First-principles data

compound & case & theory & remark & electronic energy of the doublet relative to the quartet [eV] \\
\hline
gaseous MoMeCl3⁻ & quartet, anion of: trichloro(methyl)molybdenum & r2SCAN-D4//ωB97X-D3(BJ) & the doublet is spin-contaminated, so the true gap may differ much & 0.56 \\
gaseous NbMe2 & name: dimethylniobium & r2SCAN-D4//ωB97X-D3(BJ) & the doublet is spin-contaminated, so the true gap may differ much & 0.32 \\
gaseous NbO & name: niobium monoxide & r2SCAN-D4//ωB97X-D3(BJ) & the doublet is spin-contaminated, so the true gap may differ much & 0.43 \\
gaseous PtS2⁺ & quartet, rearranged, cation of: platinum disulfide & r2SCAN-D4//ωB97X-D3(BJ) & the doublet is spin-contaminated, so the true gap may differ much; a ground state's spin is unsure & -0.34 \\